Tb2Mo3Si4 (P21/c), (010) surface, 3.4 Å film by PET-OMat-S (machine-learned potential) → surface formation energy 1.9 J m-2
intermetallic RhCo₃Pt(11-20) surface (R3m), film 6.5 angstroms in thickness by DFT (r2SCAN) → electron work function 4.6 eV
intermetallic Nb₂WMo₄ (Fmm2) by DFT-PBEsol → volume per atom 16 Å³/atom
HfZrS₂Se₂ (C2/m), freestanding sheet, N = 5 layers by rVV10 → m_h* (harmonic average over directions) 0.225 m0
MnCu4S5 (I-4), (100) surface, 12.1 Å film by DFT (r2SCAN) → electron work function 5.9 eV
Mg2CdZn2Se5 (P1), neutral Zn-on-Se antisite (next to 1 Cd and 3 Mg), 30-atom cell, from the pure elements by hybrid DFT (HSE06) (remark: doubtful: it includes the strain energy of another functional's geometry) → ΔE_f 5.6 eV
In2GaAlTe4 (C2), (100) surface, 7.0 Å film by r²SCAN+rVV10+SOC (remark: doubtful: it includes the strain energy of another functional's geometry) → surface formation energy 0.4 J m-2
intermetallic La₄RuZn₂ (C2/m) by PET-OMAD-S (machine-learned potential) → formation enthalpy -0.4 eV atom⁻¹